With r2SCAN with spin–orbit coupling + Boltzmann transport with a constant mean free path, we obtain for PdHg (P213) (r2SCAN structure) (remark: the same calculation in r2SCAN missed its lab check) a normal Hall coefficient at 295 K (low field, negative for n-type conduction) of -1.57 ×10⁻¹⁰ m³/C.
Calculations on a Pca2_1 HfO$_{2}$ (011) slab in vacuum (8 cation layers) (polar axis c, 1×2 cell, with 1 × (F⁻ added on the positive face and O replaced by F on the negative face) per 74 Å² cell) with LDA on r2SCAN+rVV10 geometries (remark: not checked against measurements; includes the effect of the field from its faces' net charge; rough, as the bare film leaves this phase) yield a reaction energy per pair of surface charges added to the bare film, consuming HF and releasing H$_{2}$O (negative = favorable) of -1.054 eV.
With r2SCAN, we obtain for AlN (wurtzite), Be content 8.33% and Sn content 8.33% of cation sites (stress-free, one quasi-random Al40Be4Sn4N48 cell) a c-axis longitudinal acoustic velocity with piezoelectric stiffening of 10.10 km/s.
Calculations on a surface Al atom (bonded to 5 O; 1.9 Å below the adsorbate-free surface's top heavy atom) beside intact adsorbed CF2 on amorphous Al2O3 with 7.2 OH per nm² (coverage 0.90 per nm²) with r2SCAN ΔSCF on r2SCAN+rVV10 geometries (remark: its lab check passed, but had no case like this; one small patch, and a learned potential made the glass; the surface is metastable, as it has a lower form; its calibration, in a metal, may not carry over; at best metastable, as a reacted form is lower; a bond of the surface opens) yield an Al 2p3/2 BE (vs. E$_{vac}$ of the adsorbate-free surface, one-point calibration to experiment) of 79.70 eV.
Calculations on interstitial H in monoclinic ZrO2 (P21/c) (net spin 1 μB at charge 0 and 0 μB at charge -1, in a metastable form at charge -1) with DD-r2SCAN (remark: one charge is never the lowest (negative U); a lower electronic state was found; such barriers missed their lab check, and real ones can be far lower) yield a height of the crossing point above the initial-state minimum in the configuration coordinate diagram, electron capture at q = 0 of 0.03 eV and a Marcus barrier height for electron trapping at the defect with charge 0 of 0.04 eV.
Calculations on F-43m SiGe containing 7.3×10²⁰ cm⁻³ of Bi_Si defects (3.12% of Si sites) (ordered alloy, periodic array of neutral dopants, at the undoped r2SCAN lattice, no spin-orbit coupling) with HSE06 on r2SCAN geometries (remark: not checked against measurements; the Fermi level is uncertain) yield a Fermi level position above the CBM of 0.218 eV.
Calculations on a Ru atom (bonded to 7 C, and to 3 Ru of the surface) of intact adsorbed tricarbonyl(2,3-dimethylbutadiene)ruthenium on bare Ru(0001) (coverage 0.99 per nm²) with r2SCAN on r2SCAN+rVV10 geometries (remark: at best metastable, as a reacted form is lower) yield a Bader effective charge of ruthenium in the ground state of 0.68 e, a Bader atomic charge q(Ru) in the core-hole final state, hole charge counted of 0.28 e and a ΔN$_{Bader}$ of the adsorbate (core-hole state minus ground state, overestimates charge transfer) of 0.93.
With HSE06 on r2SCAN geometries, we obtain for a Zn atom (bonded to 5 O; to 6 O without the defect; 2.58 Å from the defect) at an O vacancy (charge 0; the missing O was bonded to 1 In, 1 Ga and 2 Zn; nearest metals Ga at 1.5 Å, Zn at 1.7 Å, In at 2.3 Å, Zn at 2.6 Å and Zn at 3.3 Å) in InGaZnO$_{4}$ in the amorphous state (remark: such values missed their lab check; a learned potential made the glass) a C_Q (e²qQ/h) of ⁶⁷Zn of 23.0 MHz.
Calculations on the reaction O-H* + SiMe2(NMe2)2 → O-SiMe2(NMe2)* + HNMe2 (SiMe2(NMe2)2 = bis(dimethylamino)dimethylsilane) on methylated a-SiO$_{2}$ (SiOCH model) with 2.8 Si-CH$_{3}$ and 1.4 OH per nm² (1.45 nm² cell) with HSE06-D3(BJ)//r2SCAN+rVV10 (remark: r2SCAN+rVV10 missed its lab check on barriers; one patch of a glass that a learned potential made; the slab may have a lower form) yield an activation energy E$_{a}$ referenced to the adsorbed state of 0.60 eV and a TS energy relative to separated reactants of -0.35 eV.
With HSE06-D3(BJ)//r2SCAN+rVV10 with a ωB97M-V cluster correction, we obtain for the etch step (*Ge)2(*GeF)GeF + HF(g) → (*Ge)2GeF2 + *GeHF (HF breaking the Ge-Ge dimer bond) on Ge(100)-2×1 with the dangling bond of every dimer atom saturated by one F (1.28 nm² cell) (remark: r2SCAN+rVV10 missed its lab check on barriers) a forward barrier from the adsorbed state of 1.34 eV, a barrier height relative to the separated reactants of 0.93 eV and a reverse activation energy of 1.86 eV.
With PBEsol, we obtain for a CuInP2S6-type monolayer of CuInP2S6 in its polar form (the polar form is taken with its dipole pointing up, in an applied vertical field D/ε0, positive upward, atoms held fixed, steps are vacuum above minus below, without the applied field's own drop) (remark: not checked against measurements) a Δφ (D/ε$_{0}$ = -2 V/nm) of -617.6 mV, a Δφ (D/ε$_{0}$ = -1 V/nm) of -100.8 mV, a Δφ (D/ε$_{0}$ = -0.4 V/nm) of 209.3 mV, a Δφ (D/ε$_{0}$ = 0 V/nm) of 416.0 mV, a Δφ (D/ε$_{0}$ = 0.4 V/nm) of 622.6 mV and a Δφ (D/ε$_{0}$ = 1 V/nm) of 932.6 mV.
Calculations on an O atom (bonded to 1 In, 1 Ga and 1 Zn; 3.63 Å from the defect) at an O vacancy (charge +2; the missing O was bonded to 1 In and 2 Zn; nearest metals In at 2.1 Å, Zn at 2.3 Å, Zn at 3.0 Å, Ga at 3.3 Å and Zn at 3.4 Å) in amorphous mixed oxide of indium, gallium and zinc in the atomic proportions 1:3:6 with r2SCAN (remark: such values missed their lab check; a learned potential made the glass; the sign means little, as η is near 1) yield a ¹⁷O quadrupolar coupling constant C_Q of -4.39 MHz and a η$_{Q}$ of 0.91.
Calculations on an oxygen divacancy (V$_{\mathrm{O}}$–V$_{\mathrm{O}}$) in HfSiO$_{4}$ (I4$_{1}$/amd) (in its lowest form at each charge) with HSE06 (remark: an unsure charge correction; not checked against measurements) yield a defect relaxation volume in charge state +4 at E$_{F}$ = E$_{VBM}$ of 5.4 Å^3 and a relaxation volume in charge state +4 with the Fermi level at the conduction band minimum of 21.2 Å^3.
With PBE0-D3(BJ) on r2SCAN+rVV10 geometries, we obtain for the reaction B-O + H2 → B-H + H-O of one molecule with one B-O bond in amorphous Si$_{28}$B$_{6}$P$_{4}$O$_{75}$ (BPSG, 3 B : 2 P : 14 Si) (at one 1.35 Å bond picked for a low transition state, with the attacked B bonded to 3 O, and the leaving O to 1 B and 1 Si at an angle of 134° to the bond) (remark: the same calculation in r2SCAN+rVV10 missed its lab check on reaction energies; the glass is a bond-switching model; the attacked bond doesn't fully break) a ΔE$_{r}$ with respect to the isolated gas molecule and the empty glass host (exothermic if < 0) of 0.48 eV.
With a collision-limit estimate on CCSD(T)//PBE0-D3(BJ), we obtain for the gas-phase reaction CoCl2(NH3) → CoCl2 + NH3 (remark: not checked against measurements) an upper-limit estimate of log10(k$_{∞}$ / s⁻¹) at T = 200 °C of 4.0, an upper-limit estimate of log10(k$_{∞}$ / s⁻¹) at T = 300 °C of 6.1 and an upper-limit estimate of log10(k$_{∞}$ / s⁻¹) at T = 400 °C of 7.5.
With HSE06//r2SCAN+rVV10, we obtain for the reaction HBr(g) → Br(surface) + 1/2 H2(g) on originally adsorbate-free Si(100) with buckled dimer rows in p(2×2) order, with 6.8 Br nm⁻² added by adsorption (1.18 nm² cell) (remark: r2SCAN+rVV10 missed its lab check on metals) a mean ΔE$_{rxn}$ from zero up to this coverage of -1.71 eV.